DFT results

## Lu15ScO24 in C2
r2SCAN results
high-frequency dielectric constant: 3.90
ε0 − ε∞: 9.07
refractive index (RI): 1.98
n_max − n_min: 0.003
sub-bandgap reflectance: 0.107
electronic polarizability αe: 64.6 Å³ per formula unit

## K₃LaTe₂O₉ in P6₃/mmc, hexagonal
HSE06 results
high-frequency dielectric constant: 3.04
refractive index (RI): 1.74
n_max − n_min: 0.068
sub-bandgap reflectance: 0.073
electronic polarizability αe: 23.3 Å³ per formula unit

## perovskite potassium magnesium fluoride, temperature: 300 K
r2SCAN results
force from third-order IFCs as % of that from second-order IFCs at classical thermal displacements: 17
four-phonon scattering as a percentage of all scattering of heat-carrying phonons: 22
coherences' conductivity κC as a percentage of total lattice thermal conductivity: 6

## Gd₁₁Y₅O₂₄ in C2, monoclinic
r2SCAN and HSE06 results
remark: signs depend on the cell's orientation
piezoelectric coefficient e34: 0.01 C/m2
piezoelectric coefficient e36: 0.00 C/m2

## SrAgInF₆ in P4₂nm, tetragonal
r2SCAN results
phonon frequency ω of the mode with the highest Raman intensity: 503 1/cm
percentage share of the strongest Raman line in the spectrum's area: 34
Raman efficiency of the strongest peak: 21 ×10⁻⁹ per cm per sr
Raman efficiency (total): 63 ×10⁻⁹ per cm per sr
average electronic contribution to the dielectric constant: 2.25

## sulvanite copper niobium selenide, positive charge carriers (holes)
HSE06 with spin–orbit coupling results
Seebeck coefficient S at T = 300 K and doping concentration 1e+18 cm⁻³: 524 uV/K
Seebeck coefficient S at T = 300 K and doping concentration 1e+19 cm⁻³: 329 uV/K
Seebeck coefficient S at T = 300 K and doping concentration 1e+20 cm⁻³: 158 uV/K
Seebeck coefficient S at T = 300 K and doping concentration 1e+21 cm⁻³: 61 uV/K

## CsSmGeS4 in P212121
r2SCAN and r2SCAN+rVV10 results
high-frequency dielectric constant: 4.52
ε0 − ε∞: 4.67
refractive index (RI): 2.13
n_max − n_min: 0.241
sub-bandgap reflectance: 0.130
electronic polarizability αe: 25.0 Å³ per formula unit

## Er₂MgGe₂ in P4/mbm, tetragonal
HSE06 results
intrinsic carrier density at 300 K: 1e+21 cm⁻³
intrinsic carrier density at 600 K: 1.1e+21 cm⁻³
intrinsic carrier density at 900 K: 1.1e+21 cm⁻³